gas-phase ligand-exchange reaction WOF4 + SiH(CH3)3 → WH(O)F3 + SiF(CH3)3 / ωB97M-V//ωB97X-D3(BJ) (remark: not checked against measurements) / activation enthalpy ΔH‡ at 298 K for the singlet pathway from isolated reactants 51.4 kJ mol⁻¹
amorphous indium gallium zinc oxide with an atomic ratio of In:Ga:Zn = 5:1:6, O atom (bonded to 3 In and 1 Ga; 3.87 Å from the defect) at an O vacancy with one H 3.7 Å away (charge -1; as H on metal; the missing O was bonded to 2 In and 2 Zn; the metals nearest to the vacant site are Zn at 1.8 Å, In at 2.0 Å, Zn at 2.3 Å, In at 2.7 Å and In at 3.4 Å) / LAK on r2SCAN geometries (remark: such values missed their lab check; a learned potential made the glass; it may ionize in a larger cell; metals trap two of the electrons, and in HSE06 such forms are almost never as stable as charge +1) / ¹⁷O NMR quadrupolar coupling parameter C_Q -1.73 MHz
Ir(Me-amd)(CO)2 + CH3CH2I → Ir(Me-amd)(C2H5)I(CO)2 oxidative addition in the gas phase, Me-amd: N,N'-dimethylacetamidinate / PBE0-D3(BJ)//ωB97X-D3(BJ) (remark: the same calculation in ωB97M-V missed its lab check on activation energies; backside and radical paths weren't searched) / activation enthalpy ΔH‡ at 298 K for the singlet pathway from isolated reactants 149.0 kJ mol⁻¹
Si3H8* → SiH3SiHSiH3* + H* on the Si-terminated NiSi2(111) surface with 1.7 PF3/nm² preadsorbed, 1.15 nm² cell / harmonic transition-state theory on r2SCAN+rVV10//rev-vdW-DF2 (remark: the same calculation in rev-vdW-DF2 missed its lab check on clean surfaces' barriers) / log10 k_f(200 °C) in s⁻¹ 7.0 / log10 k_f(300 °C) in s⁻¹ 7.9 / log10 k_f(400 °C) in s⁻¹ 8.6 / log10 of the reactive sticking probability at 300 °C, assuming no blocking by the layer -4.0
Hf0.5Zr0.5O2 in the tetragonal P42/nmc structure with Ca replacing 6.25% of the cations, charge-balanced by vacancies on 3.12% of the O sites, clamped to the polar phase's (111) plane at 0% biaxial strain, in its own lowest orientation, one quasi-random Hf15Zr15Ca2O62 cell / HSE06 on r2SCAN+rVV10 geometries (remark: the same calculation in r2SCAN+rVV10 missed its lab check; the tetragonal cell is distorted, and is tetragonal only on average) / ΔE relative to the polar Pca2_1 film -13.9 meV per formula unit
reaction Ni(EtCp)* + H* → Ni* + EtCpH* on Ni/Si-terminated NiSi(010) (axes b < a < c), EtCpH: 1-ethylcyclopentadiene / r2SCAN+rVV10//rev-vdW-DF2 (remark: this method puts whole depositions too far uphill) / reaction energy for separately adsorbed reactants and products -0.29 eV
Ti diffusion along the Σ11 (113)[1-10] symmetric tilt grain boundary in fcc Al / PBEsol (remark: the same calculation in r2SCAN missed its lab check) / ΔE_seg (reference: most stable solute site in bulk Al, negative = segregation favored) -0.05 eV
(101)-oriented α-cristobalite SiO2 with a single-silanol surface concentration of 4.9 × 10¹⁴ cm⁻², N atom (in a molecule with no bond to the surface; bonded to 2 C and Zr; one of 4 alike) of intact adsorbed Zr(NMe2)4, coverage 0.61 per nm² / HSE06 ΔSCF on r2SCAN+rVV10 geometries (remark: its lab check passed, but had no case like this; at best metastable, as a reacted form is lower) / E_B(N 1s) (adsorbate-free surface E_vac = 0, calibrated to one experimental line) 403.57 eV
alpha-Al2O3 [R-3c], C on Al's site next to La on Al's site, charge +2, C1 symmetry, local vibrational mode: the 2nd highest of 3 / r2SCAN (remark: its lab check passed, but had no case like this) / harmonic wavenumber ν̃ 1403 cm^-1 / harmonic frequency with ¹³C substituted for ¹²C at the defect C atom 1363 cm^-1
gaseous MoHBr(CO)5 / ωB97X-D3(BJ) / μ 2.98 D
Si0.5Ge0.5(100)-(2×1) with one H per dimer atom plus 13.1 additional O per nm², recoil ejection of Si(OH)2 from the surface, kick along the outward normal to the group Si(OH)2 as a whole, which has 2 Si-O bonds to the surface and whose Si lies 1.80 Å below the highest atom, 1.22 nm² cell at 0 K / r2SCAN (remark: Bader's method divides the host's own bonds unreliably) / pre-recoil Bader charge Q_B of the Si that receives the kick 3.22 e
monoclinic ZrO2 [P21/c], Co on Zr's site, charge 0, spin 5/2, about C1 symmetry, nucleus: O with 1 Co at 2.14 Å and 2 Zr at 2.26 to 2.29 Å, 2.14 Å from the atom with the most spin / r2SCAN on HSE06 geometries / oxygen-17 quadrupole coupling constant (QCC) -12.1 MHz / spin-up minus spin-down electron count in the atom's Voronoi cell 0.838 electrons
amorphous indium gallium zinc oxide with an atomic ratio of In:Ga:Zn = 2:1:3, In atom (bonded to 6 O at 2.08 to 2.30 Å), defect-free, quenched sample 6 / LAK on r2SCAN geometries (remark: such values missed their lab check, which had only other elements; a learned potential made the glass) / ¹¹⁵In nuclear quadrupole coupling constant (C_Q) -245 MHz
one F atom replacing one O atom in amorphous In-Ga-Zn oxide (In:Ga:Zn atomic ratio 1:3:6), at an O site originally bonded to Ga at 1.82 Å, Ga at 1.83 Å, Zn at 1.98 Å / HSE06 (remark: a learned potential made the glass; not checked against measurements; one site in one model) / Fermi level, counted upwards from the conduction band minimum, at which the ion takes two electrons and parts into a neutral O vacancy and a distant ion (charge +1) -0.03 eV
Ir(111) slab, initially bare, with H surface coverage of 15.7 atoms per square nanometre, reaction 1/2 H2(g) → H(surface), 0.76 nm² cell / r2SCAN+rVV10 (remark: this method missed its lab check) / mean reaction energy between zero coverage and this coverage -0.56 eV / mean energy change of the reaction on going from 11.8 nm⁻² to this coverage -0.53 eV
ZrSiO4 [I41/amd], Pb on Zr's site / r2SCAN with HSE06 band edges (remark: may be too deep; a charge may not be stable) / ZPL (h⁺ capture at q = -1) 3.52 eV / Franck–Condon shift for hole capture at charge -1 1.02 eV / average phonon energy for hole capture in charge state -1 77 meV / lower-bound Huang-Rhys factor for capture of a hole by the defect with charge -1 13.3 / classical barrier for nonradiative hole capture in charge state -1 1.52 eV / FWHM at 300 K of the luminescence from hole capture by a centre of charge -1 0.70 eV